DFT results

We ran PET-OMAD-S (machine-learned potential) on SrMgGa2Al (I-4m2) and found that its C44 is 40.80 GPa, its Poisson's ratio (Voigt–Reuss–Hill average) is 0.208, its longitudinal sound speed in the polycrystalline material is 4.722 km/s, its aggregate shear-wave velocity VS is 2.866 km/s and its Debye temperature from elastic wave velocities is 337.8 K.
We ran PBEsol on LuCuGe (P6_3/mmc) (remark: without LO-TO splitting) and found that its top zone-centre optical mode is 255 1/cm.
We ran MACE-MPA-0 (machine-learned potential) on CaBi2HfO6 (R3) and found that its incompressibility is 84 GPa.
When Ti6AlSiC4 (P-6m2) is calculated with r²SCAN+rVV10+SOC, the volume per atom is 12 Å3/atom.
When AlPd2Cu (Fm-3m) is calculated with r2SCAN, the formation enthalpy is -0.6 eV/atom.
When ordered CsK0.5Rb0.5AgP (Pm) is calculated with r2SCAN, the volume per atom is 32 Å3/atom.
When MgP (P-62m) is calculated with r2SCAN, the calculated band gap is 0.0 eV.
When Be4S3O (P-43m) is calculated with AM05, the calculated band gap is 2.4 eV.
When Bi2AsPSe8 (P1) is calculated with LDA (remark: doubtful), the volume per atom is 26 Å3/atom.
When ordered Ge0.75Si0.25 (P3m1) (+2% biaxial strain parallel to (0001)) is calculated with r2SCAN, the volume per atom is 23 Å3/atom.
When GaAlNAs (Pmn2_1) is calculated with vdW-DF-C09 (remark: doubtful: it includes the strain energy of another functional's geometry), the formation enthalpy is -0.4 eV/atom.
We ran LDA on graphite (carbon) (P6_3/mmc) ([1-100] axis strained by +2%, remaining dimensions unchanged) and found that its softest optical mode frequency at q = 0 (negative if unstable) is 45.31 1/cm.
When MgPd5 (Cmmm) (+2.4% biaxial strain parallel to (001)) is calculated with PBEsol, the volume per atom is 15 Å3/atom.
We ran PET-MAD-S 1.6 (machine-learned potential) on RbK2Cu3Cl6 (C2/m) and found that its formation enthalpy is -1.4 eV/atom.
We ran r2SCAN on PdCu5 (P-62m) and found that its density is 9.692 g/cm3, its average nearest-neighbour interatomic distance is 2.557 Å, its lattice parameter a is 4.466 Å, its length of lattice vector c is 4.207 Å and its average distance from the Cu site to its 12 nearest neighbors is 2.576 Å.
We ran PBEsol on LaScCo4Ni2C2 (I4/mmm) and found that its volume per atom is 12 Å3/atom.
When SnSiC (P-3m1) is calculated with RPA@r²SCAN (remark: doubtful: it includes the strain energy of another functional's geometry), the formation enthalpy is 0.6 eV/atom.
We ran PBEsol on ScAgSSe (Cm) (-1% biaxial strain parallel to (010)) (remark: without LO-TO splitting) and found that its top zone-centre optical mode is 304 1/cm.
When Hf2VW (Fm-3m) is calculated with PET-OMat-S (machine-learned potential) (remark: without LO-TO splitting), the top zone-centre optical mode is 167 1/cm.
We ran r²SCAN50 on BeCdSe2 (P-4m2) (keeping the BeZnSe2 lattice) and found that its calculated band gap is 5.6 eV.
When ordered In0.25Al0.75P0.75As0.25 (Pmm2) is calculated with PBEsol (remark: without LO-TO splitting), the top zone-centre optical mode is 438 1/cm.
We ran HSE06+D3 on YSeI (Pmmn) (-2% biaxial strain parallel to (001)) and found that its calculated minimum vertical band gap is 3.023 eV, its strain energy is 7.199 meV per atom and its ⟨σ∥⟩ (tension positive) is -1.615 GPa.
When YNi2P2 (P-3m1) is calculated with WC, the density of states within about 0.2 eV of the Fermi energy is 0.712 states/eV per atom.
When Sr2CuZnO4 (P4/mmm) (keeping the Ba2CuZnO4 lattice) is calculated with PBEsol, the calculated band gap is 0.0 eV.